amorphous SiO2 with 4.1×10¹⁴ OH/cm², reaction O-H* + SiMe3Cl → O-SiMe3* + HCl (SiMe3Cl = chlorotrimethylsilane), 10 Pa gas pressure, 1.45 nm² cell by transition-state theory on r2SCAN+rVV10 (remark: not checked against measurements; one patch of a glass that a learned potential made; the slab has a lower form) → Arrhenius activation energy of desorption of the gaseous product (250 °C) 0.30 eV, log10 of the prefactor of desorption of the gaseous product in s⁻¹ (250 °C) 15.3, log10 of the rate constant of desorption of the gaseous product in s⁻¹ (250 °C) 12.4
a-Si3N4 with an areal density of 4.3 per nm² for NH2 and 4.3 per nm² for NH, reaction N-H* + HfCp2Cl2 → N-Hf(C5H5)2Cl* + HCl (HfCp2Cl2 = dichlorobis(cyclopentadienyl)hafnium), 10 Pa gas pressure, 1.16 nm² cell by transition-state theory on optB88-vdW//r2SCAN+rVV10 (remark: not checked against measurements; its edge-sharing tetrahedra may be unusually reactive; one patch of a glass that a learned potential made; the adsorbed by-product has given its proton to another atom; the slab has a lower form) → Arrhenius activation energy of desorption of the gaseous product (250 °C) 1.16 eV, log10 of the rate constant of desorption of the gaseous product in s⁻¹ (250 °C) 5.4
amorphous HfO2 with 6.7×10¹⁴ OH/cm², reaction C4H10O3P* + H* → BuPO3H2 at a full inhibitor layer of butylphosphonic acid (bound by BuPO3H2 + OH* → PC4H10O3* + H2O; 3.3 per nm²), slab cell with a surface area of 1.19 nm² by transition-state theory on HSE06-D3(BJ)//r2SCAN+rVV10 (remark: r2SCAN+rVV10 missed its lab check on layers' densities and losses; one patch of a glass that a learned potential made; other bonds change too; with estimated vibrations) → Arrhenius activation energy of desorption of the gaseous product (250 °C) 3.15 eV, log10 of the rate constant of desorption of the gaseous product in s⁻¹ (250 °C) -9.4
amorphous Al2O3 with 7.2 OH per nm², reaction Mo(cht)(CO)3 → Mo(cht)(CO)2* + CO (Mo(cht)(CO)3 = tricarbonyl(cycloheptatriene)molybdenum), 1.11 nm² cell, gas at 10 Pa by transition-state theory on ωB97M-V//r2SCAN+rVV10 (remark: not checked against measurements; one patch of a glass that a learned potential made; the slab has a lower form) → Arrhenius activation energy of desorption of the gaseous product (250 °C) 0.19 eV, log10 of the rate constant of desorption of the gaseous product in s⁻¹ (250 °C) 12.6